1. diamond cubic Si in No. 227, fluorine substitutional (F(Si)), charge state +1, F relaxed off-center: HSE06 (remark: from a small supercell, whose images affect the defect strongly; rough, as an atom is too loosely held to be harmonic; rough, as it relaxed to another structure than r2SCAN's; that move may be an artifact of one k-point; rough, as its distortion may be an artifact of one k-point) F–Si bond-stretching force constant (closest Si atom among the neighbours of F and of its original site) 19.4 eV/Å², longitudinal force constant between F and the 2nd nearest of the Si atoms neighboring it or its starting site -0.8 eV/Å², F–Si bond-stretching force constant (3rd to 4th closest Si atoms among the neighbours of F and of its original site) 0.3 eV/Å²